Simulation summary

ordered MoS0.5Se1.5 (P3m1), ε_[0001] = +2.4%, uniaxial
functional: DFT-r2SCAN
reciprocal of the direction-averaged inverse hole effective mass: 1.289 m_0

Li3CuF6 (P21/c)
functional: DFT-PBE
maximum site-projected spin moment: 1.065 μB
ΔE relative to Pna21: 19.05 meV atom⁻¹

AsPSeTe2 (R3m)
functional: PBE+D3(BJ)
bulk modulus K: 45 GPa

Sc3InN4 (Cmmm)
functional: DFT-PBEsol
E − E(C2/m order, 46% unlike pairs): -5.136 meV atom⁻¹